Calculations on Al3Si33BC36 [Cm] with r2SCAN yield a clamped-ion permittivity ε∞ computed with the r2SCAN functional of 6.73.
With LDA, we obtain for AgCo4Sb12 [Im-3] a formation energy per atom of -0.17 eV per atom.
With r2SCAN, we obtain for Co5Th5Y3Si9 [Amm2] (remark: the magnetic order is undecided) a highest magnetic moment on any atom of 0.77 μ_B, a μ_0M_s of 0.02 T and a Fermi-level spin polarization magnitude of 10 %.
Calculations on La3RuIr2In3 [P-62m] with r2SCAN yield a net spin moment of 0.00 Bohr magnetons per atom.
With r2SCAN, we obtain for Nb3V7O20 [Cm] a cell volume per atom of 10.5 A^3/atom.
With r2SCAN, we obtain for Rh2Er3Ge3 [Cmcm] a cell volume per atom of 19.4 A^3/atom.
Calculations on Co2CaSi2 [I4/mmm] with r2SCAN with the RPA's correction yield a mean formation energy of a set of vacancies (RPA-corrected) of 2.38 eV.
Calculations on Y2Co9Si [Immm] with r2SCAN yield a formation energy per atom of -0.18 eV per atom.
With r2SCAN, we obtain for the (100) Ba4As2Te surface [I-42d] a non-dissociative NH3 adsorption energy with the r2SCAN functional of -0.74 eV.
Calculations on the (010) Al2SrBaSi2N6 surface [Pmc21] with DD-RSH-CAM, as a correction to r2SCAN yield a DD-RSH-CAM ionization potential of the most stable surface of 3.72 eV and an EA (DD-RSH-CAM) of -0.76 eV.
With r2SCAN, we obtain for VBi2O5 [I4mm] a highest magnetic moment on any atom of 0.68 μ_B, a μ_0M_s of 0.00 T and an E(lowest non-FM order) − E(FM) of -29 meV per magnetic atom.
Calculations on Hf2Y9N13 [P4/mmm] with r2SCAN yield a Wulff-averaged surface energy of 0.77 J/m^2, a percentage of total facet area from the dominant form in the equilibrium morphology of 56 %, a flatness of the Wulff construction of 1.59, a crystal elongation from the Wulff construction of 1, a Wulff crystal sphericity of 0.79 and a nanoparticle formation energy (size 5 nm) of -1.607 eV per atom.
With HSE06, we obtain for silver(I) fluoride [P63/mmc] a computed Eg of 1.49 eV. When AgF (Fm-3m) is measured, the band gap is 2.8 eV.
With r2SCAN, we obtain for the (110) Ta16Ca7TeO48 surface [I-42m] (remark: may be polar) a specific surface energy of 1.30 J/m^2.
Calculations on Ag24NO32As7 [I23] with HSE06 yield a computed Eg of 1.30 eV.
With r2SCAN, we obtain for In20Nb7Zr [Cmcm] a modulus of rigidity (G) of 60 GPa and a Young's modulus E of 149 GPa.
With r2SCAN, we obtain for CdMg6O7 [R-3m] a density of 4.47 g/cm³, an energy above the convex hull of competing phases of 30 meV per atom and an E_coh per atom of 4.93 eV per atom.
With r2SCAN+rVV10, we obtain for WTi6O15 [P21/m] a density of 4.68 g/cm³, an energy above the convex hull of competing phases of 28 meV per atom and an E_coh per atom of 6.83 eV per atom.
Calculations on OsTeS [Pbca] with r2SCAN+rVV10 yield a density of 10.34 g/cm³, an energy above the convex hull of competing phases of 79 meV per atom and an E_coh per atom of 4.99 eV per atom.
With r2SCAN, we obtain for BeCs2SiTe4 [C2] an incompressibility of 12 GPa.
Calculations on Mg2Pt3Bi [P4/nmm] with r2SCAN yield a cell volume per atom of 18.8 A^3/atom.
Calculations on YNa2IO6 [P21/c] with r2SCAN yield a net spin moment of 0.00 Bohr magnetons per atom.
With r2SCAN, we obtain for Ho2GeO5 [P21/c] a cell volume per atom of 13.2 A^3/atom.
Calculations on Rb2BaCu4O8 [C2/m] with r2SCAN yield a density of 4.53 g/cm³, an energy above the convex hull of competing phases of 37 meV per atom and an E_coh per atom of 4.03 eV per atom.